Computed values

## Rb2LiGdCl6 (rubidium lithium gadolinium chloride) (space group Fm-3m)
r2SCAN+rVV10 results
magnetization M: 0.7 Bohr magnetons per atom

## KY3F10-type KYb3F10
DFT (r2SCAN) results
magnetization M: 0.2 Bohr magnetons per atom

## Sr2AlIrO6 (space group Fm-3m)
DFT (r2SCAN) results
magnetization M: 0.0 Bohr magnetons per atom

## TlCrBr4 (space group C2/c)
r2SCAN+U+rVV10 results
magnetization M: 0.5 Bohr magnetons per atom